DFT (r2SCAN) predicts that tetragonal BaTiO$_{3}$ [No. 99] (tetragonal perovskite structure, in shear on (010) along [100], other stresses relaxed) (remark: in r2SCAN the structure is unstable, or nearly so, even before it's strained; past the peak, where the crystal may have given way) has a shear-induced dilatation at 23.2% shear strain of 11.6 %.
DFT (r2SCAN) gives cubic Ge [No. 227] (under [111] uniaxial compressive stress) a ΔV/V$_{0}$ at a compressive strain of 12% of -6.8 %, a ΔV/V$_{0}$ at a compressive strain of 14% of -7.5 %, a ΔV/V$_{0}$ at a compressive strain of 16% of -8.5 %, a ΔV/V$_{0}$ at a compressive strain of 17.4% of -8.9 %, a ΔV/V$_{0}$ at a compressive strain of 18% of -9.0 % and a ΔV/V$_{0}$ at a compressive strain of 19% of -9.1 %.
DFT (r2SCAN) predicts that cubic CoSi$_{2}$ [No. 225] (fluorite, sheared on the (111) plane in the [-1-12] direction, all other stresses relaxed to zero) (remark: past the peak, where the crystal may have given way; past the first instability in r2SCAN) has a shear-induced dilatation at 42.9% shear strain of -2.2 %.
DFT (r2SCAN) predicts that GaAs [F-43m] (under a constant hydrostatic tension of 2 GPa, in shear on (111) along [11-2], other stresses relaxed, stress and strain counted from the hydrostatic state) has a shear-induced dilatation at 42% shear strain of -4.1 %, a shear-induced dilatation at 45.5% shear strain of -5.0 %, a shear-induced dilatation at 49% shear strain of -6.0 % and a shear-induced dilatation at 52.5% shear strain of -7.0 %.
DFT (r2SCAN) predicts that an ordered alloy formed by replacing 1 out of every 4 Al atoms with Sc in AlN [No. 186] (hexagonal wurtzite, P3m1-symmetric Al$_{3}$ScN$_{4}$ cell with no net charge, containing pure Sc (0001) atomic layers, stretched along [0001], free of lateral and shear stress) has a volume change at 1% tensile strain of 0.5 %, a volume change at 2.5% tensile strain of 1.3 %, a volume change at 5% tensile strain of 2.8 %, a volume change at 7.5% tensile strain of 4.5 %, a volume change at 10% tensile strain of 6.3 % and a volume change at 12.5% tensile strain of 8.3 %.
DFT (r2SCAN) gives rhombohedral Al$_{2}$O$_{3}$ [No. 167] (corundum structure, uniaxial tension along [2-1-13], all other stress components relaxed) a volume change at 1% tensile strain of 0.6 %, a volume change at 2.5% tensile strain of 1.5 %, a volume change at 5% tensile strain of 3.0 %, a volume change at 7.5% tensile strain of 4.6 %, a volume change at 8.8% tensile strain of 5.4 % and a volume change at 10% tensile strain of 6.2 %.
DFT (r2SCAN) gives SiO2 [P3121] (α-quartz structure, in compression along [0001], other stresses relaxed) a ΔV/V$_{0}$ at a compressive strain of 12% of -4.7 %.
DFT (PBEsol) predicts that hexagonal Co [No. 194] ([2-1-10] tensile test at a constant confining pressure of 8 GPa, other stresses relaxed, stress and strain measured from the hydrostatically compressed state) has a volume change at 1% tensile strain of 0.4 %, a volume change at 2.5% tensile strain of 1.0 %, a volume change at 5% tensile strain of 1.8 %, a volume change at 6.2% tensile strain of 2.1 %, a volume change at 7.5% tensile strain of 2.4 % and a volume change at 8.4% tensile strain of 2.6 %.
DFT (r2SCAN) predicts that cubic W [No. 229] (fully relaxed (001)[100] shear deformation) has a shear-induced dilatation at 21% shear strain of 2.4 %, a shear-induced dilatation at 23.7% shear strain of 3.1 %, a shear-induced dilatation at 24.5% shear strain of 3.3 %, a shear-induced dilatation at 25.4% shear strain of 3.5 %, a shear-induced dilatation at 26.2% shear strain of 3.8 % and a shear-induced dilatation at 28% shear strain of 3.6 %.
DFT (r2SCAN) gives Au [Fm-3m] (in shear on (110) along [001], other stresses relaxed) a shear-induced dilatation at 1.4% shear strain of 0.0 %, a shear-induced dilatation at 3.5% shear strain of 0.1 % and a shear-induced dilatation at 7% shear strain of 0.4 %.
DFT (r2SCAN) gives cubic Mo [No. 229] ([111] tensile test at a constant confining pressure of 8 GPa, other stresses relaxed, stress and strain measured from the hydrostatically compressed state) a volume change at 1% tensile strain of 0.3 %, a volume change at 2.5% tensile strain of 0.9 %, a volume change at 5% tensile strain of 1.7 %, a volume change at 7.5% tensile strain of 2.6 %, a volume change at 10% tensile strain of 3.4 % and a volume change at 12.5% tensile strain of 4.3 %.
DFT (r2SCAN) gives Ta [Im-3m] (in tension along [110], other stresses relaxed) (remark: past the first instability in r2SCAN) a volume change at 40% tensile strain of 22.4 %.
DFT (r2SCAN) predicts that hexagonal ZnO [No. 186] (WZ, (10-10)[-12-10] shear loading, other σ$_{ij}$ = 0) has a shear-induced dilatation at 1.4% shear strain of 0.0 %, a shear-induced dilatation at 3.5% shear strain of -0.1 %, a shear-induced dilatation at 7% shear strain of -0.3 %, a shear-induced dilatation at 10.5% shear strain of -0.6 %, a shear-induced dilatation at 14% shear strain of -1.2 % and a shear-induced dilatation at 17.5% shear strain of -1.9 %.
DFT (r2SCAN) gives hexagonal GaN [No. 186] (wurtzite, (0001)[1-100] shear at a fixed hydrostatic pressure of 8 GPa, other stress components relaxed, stress and strain relative to the hydrostatic state) a shear-induced dilatation at 21% shear strain of -1.1 %, a shear-induced dilatation at 24.5% shear strain of -1.7 %, a shear-induced dilatation at 28% shear strain of -2.3 %, a shear-induced dilatation at 31.5% shear strain of -2.9 % and a shear-induced dilatation at 35% shear strain of -3.6 %.
DFT (r2SCAN) predicts that hexagonal Si$_{3}$N$_{4}$ [No. 176] (β-Si$_{3}$N$_{4}$ type, strained along the (0001) normal, no transverse cell relaxation) has a volume change at 18% tensile strain of 18.0 %, a volume change at 21% tensile strain of 21.0 %, a volume change at 24% tensile strain of 24.0 %, a volume change at 27% tensile strain of 27.0 %, a volume change at 30% tensile strain of 30.0 % and a volume change at 33% tensile strain of 33.0 %.
DFT (r2SCAN) gives tetragonal WSi$_{2}$ [No. 139] (C11b structure, uniaxial [001] tension superimposed on a constant hydrostatic tensile stress of 2 GPa, other stress components relaxed, stress and strain relative to the hydrostatic state) (remark: past the first instability in r2SCAN) a volume change at 10% tensile strain of 6.7 %, a volume change at 12.5% tensile strain of 8.3 %, a volume change at 15% tensile strain of 10.0 %, a volume change at 16.2% tensile strain of 11.0 %, a volume change at 17.5% tensile strain of 11.9 % and a volume change at 20% tensile strain of 13.8 %.
DFT (r2SCAN) predicts that cubic InP [No. 216] (fully relaxed (111)[-1-12] shear deformation) has a shear-induced dilatation at 1.4% shear strain of 0.0 %, a shear-induced dilatation at 3.5% shear strain of -0.1 %, a shear-induced dilatation at 7% shear strain of -0.1 %, a shear-induced dilatation at 10.5% shear strain of -0.3 %, a shear-induced dilatation at 14% shear strain of -0.5 % and a shear-induced dilatation at 17.5% shear strain of -0.7 %.
DFT (r2SCAN) gives orthorhombic NiSi [No. 62] (MnP-type cell with c > a > b, [010] shear loading on (101), otherwise stress-free) a shear-induced dilatation at 1.4% shear strain of 0.0 %, a shear-induced dilatation at 3.5% shear strain of 0.2 %, a shear-induced dilatation at 7% shear strain of 0.6 %, a shear-induced dilatation at 8.8% shear strain of 0.8 %, a shear-induced dilatation at 10.5% shear strain of 1.2 % and a shear-induced dilatation at 11.4% shear strain of 1.4 %.
DFT (r2SCAN) gives cubic C [No. 227] (fully relaxed (111)[1-10] shear deformation) a shear-induced dilatation at 1.4% shear strain of 0.0 %, a shear-induced dilatation at 3.5% shear strain of 0.0 %, a shear-induced dilatation at 7% shear strain of 0.1 %, a shear-induced dilatation at 10.5% shear strain of 0.3 %, a shear-induced dilatation at 14% shear strain of 0.6 % and a shear-induced dilatation at 17.5% shear strain of 0.9 %.
DFT (r2SCAN) predicts that an ordered alloy with Ge on 1 of 2 Si sites in Si [Fd-3m] (neutral SiGe cell of symmetry F-43m, in shear on (111) along [11-2], other stresses relaxed) has a shear-induced dilatation at 1.4% shear strain of 0.0 %, a shear-induced dilatation at 3.5% shear strain of 0.0 %, a shear-induced dilatation at 7% shear strain of -0.1 %, a shear-induced dilatation at 10.5% shear strain of -0.2 %, a shear-induced dilatation at 14% shear strain of -0.4 % and a shear-induced dilatation at 17.5% shear strain of -0.7 %.
DFT (r2SCAN) gives rhombohedral LiTaO$_{3}$ [No. 161] (LiNbO$_{3}$-type, uniaxial tension along [10-1-1], other stress components relaxed) a volume change at 10% tensile strain of 6.1 % and a volume change at 12.5% tensile strain of 8.4 %.
DFT (r2SCAN) predicts that cubic CdTe [No. 216] (tensile loading in the [110] direction, uniaxial stress state) has a volume change at 1% tensile strain of 0.3 %, a volume change at 2.5% tensile strain of 0.8 %, a volume change at 5% tensile strain of 1.4 %, a volume change at 7.5% tensile strain of 1.8 %, a volume change at 10% tensile strain of 2.1 % and a volume change at 12.5% tensile strain of 2.2 %.
DFT (r2SCAN) predicts that hexagonal TaN [No. 187] (isostructural with WC, tensile axis [2-1-10], superposed isotropic tensile stress held at 2 GPa, remaining stresses relaxed, stress and strain with respect to the hydrostatically expanded crystal) has a volume change at 1% tensile strain of 0.6 %, a volume change at 2.5% tensile strain of 1.5 %, a volume change at 5% tensile strain of 3.1 %, a volume change at 7.5% tensile strain of 4.6 %, a volume change at 10% tensile strain of 6.1 % and a volume change at 12.5% tensile strain of 7.6 %.
DFT (r2SCAN) gives cubic Cu [No. 225] (under [110] uniaxial compressive stress) (remark: past the first instability in r2SCAN) a ΔV/V$_{0}$ at a compressive strain of 8% of -3.4 %, a ΔV/V$_{0}$ at a compressive strain of 10% of -4.4 %, a ΔV/V$_{0}$ at a compressive strain of 12% of -5.4 %, a ΔV/V$_{0}$ at a compressive strain of 14% of -6.6 %, a ΔV/V$_{0}$ at a compressive strain of 16% of -7.7 % and a ΔV/V$_{0}$ at a compressive strain of 18% of -8.8 %.